{"formula": "Sn₂TiS₆", "case": "nanosheet", "xc": "r2SCAN", "E_vac − E_CBM [eV]": 6.26}
{"formula": "Ge₅SnO₆", "case": "nanosheet", "xc": "PBE", "remark": "doubtful", "E_vac − E_CBM [eV]": 2.68}
{"formula": "GeSb₂Te₄ (GST-124)", "case": "nanosheet, biaxial in-plane strain ε = +1%", "xc": "HSE06", "remark": "doubtful", "E_vac − E_CBM [eV]": 4.38}
{"formula": "Pt₃SeS₅", "case": "nanosheet", "xc": "HSE06@PBE", "remark": "doubtful", "E_vac − E_CBM [eV]": 4.42}
{"formula": "InSbS₃", "case": "nanosheet, same cell size and shape as BiSbS₃", "xc": "PBE", "E_vac − E_CBM [eV]": 4.63}
{"formula": "GeTe", "case": "sheet, -1% biaxial strain in its plane", "xc": "HSE03", "E_vac − E_CBM [eV]": 3.41}
{"formula": "ordered Mo₀.₅W₀.₅Te₂", "case": "nanosheet", "xc": "r2SCAN", "E_vac − E_CBM [eV]": 3.61}
{"formula": "MgH₂O₂", "case": "nanosheet", "xc": "HSE06", "E_vac − E_CBM [eV]": 1.09}
{"formula": "GaSbS₃", "case": "nanosheet", "xc": "HSE03", "remark": "doubtful", "E_vac − E_CBM [eV]": 4.27}
{"formula": "SnCdSe₂", "case": "nanosheet, same cell size and shape as SnHgSe₂", "xc": "HSE06@PBE", "remark": "doubtful", "E_vac − E_CBM [eV]": 3.64}
{"formula": "SnSO4", "case": "sheet", "xc": "r2SCAN", "E_vac − E_CBM [eV]": 3.51}
{"formula": "Bi₅SbS₉", "case": "nanosheet, biaxial in-plane strain ε = +1%", "xc": "HSE03", "E_vac − E_CBM [eV]": 5.34}
{"formula": "SnSb2Te4", "case": "sheet", "xc": "r2SCAN", "E_vac − E_CBM [eV]": 4.12}
{"formula": "ordered AlSe₀.₅S₀.₅", "case": "nanosheet", "xc": "RPBE", "E_vac − E_CBM [eV]": 3.85}
{"formula": "SrGeO₂", "case": "nanosheet", "xc": "WC", "remark": "doubtful: the pseudopotential, basis or grid may have caused an error", "E_vac − E_CBM [eV]": 0.49}
{"formula": "Sb₂Te₂Se", "case": "nanosheet", "xc": "HSE06@PBE", "E_vac − E_CBM [eV]": 3.86}
{"formula": "PbBi₂Se₄", "case": "nanosheet, uniaxially strained in-plane by +1%, normal to a shortest lattice vector", "xc": "PBE", "E_vac − E_CBM [eV]": 5.09}
{"formula": "ordered TiS₁.₅Se₀.₅", "case": "nanosheet", "xc": "HSE06", "E_vac − E_CBM [eV]": 5.57}
{"formula": "Sn₂SO", "case": "nanosheet, biaxial in-plane strain ε = +1%", "xc": "HSE06@PBE", "remark": "doubtful", "E_vac − E_CBM [eV]": 3.36}
{"formula": "HfSe2", "case": "sheet", "xc": "r2SCAN", "E_vac − E_CBM [eV]": 4.94}
{"formula": "WMo₂S₆", "case": "nanosheet", "xc": "revPBE", "E_vac − E_CBM [eV]": 4.12}
{"formula": "Hg3AsSe4I", "case": "sheet, +1% biaxial strain in its plane", "xc": "HSE06@PBE", "remark": "doubtful", "E_vac − E_CBM [eV]": 3.56}
{"formula": "PbSnI₆", "case": "nanosheet", "xc": "HSE06+D3(BJ)", "E_vac − E_CBM [eV]": 5.10}
{"formula": "InGaSSe", "case": "sheet", "xc": "r2SCAN", "remark": "doubtful", "E_vac − E_CBM [eV]": 4.33}
{"formula": "In3GaSe3S", "case": "sheet, -0.75% biaxial strain in its plane", "xc": "PBEsol", "E_vac − E_CBM [eV]": 4.29}
{"formula": "GeSiO3", "case": "sheet, on the lattice of GeTiO3", "xc": "PBE", "E_vac − E_CBM [eV]": 1.97}
{"formula": "Tl₄O₃", "case": "nanosheet, biaxial in-plane strain ε = +2%", "xc": "vdW-DF-cx", "E_vac − E_CBM [eV]": 3.47}
{"formula": "Mo2SSe3", "case": "sheet, +2.25% biaxial strain in its plane", "xc": "r2SCAN", "remark": "doubtful", "E_vac − E_CBM [eV]": 4.30}
{"formula": "HfSSe", "case": "nanosheet", "xc": "HSE06+SOC", "remark": "doubtful", "E_vac − E_CBM [eV]": 4.74}
{"formula": "HfZrSeS₃O₂", "case": "nanosheet, biaxial in-plane strain ε = -1%", "xc": "PBEsol", "remark": "doubtful", "E_vac − E_CBM [eV]": 4.40}
{"formula": "BP (boron monophosphide)", "case": "nanosheet", "xc": "HSE06", "E_vac − E_CBM [eV]": 4.03}
{"formula": "GeSb₂Se₂Te₂", "case": "nanosheet, uniaxially strained by +0.75% along a shortest lattice vector", "xc": "HSE06", "remark": "doubtful: the step to a band edge, which was taken from another method's bands, may not hold here", "E_vac − E_CBM [eV]": 4.97}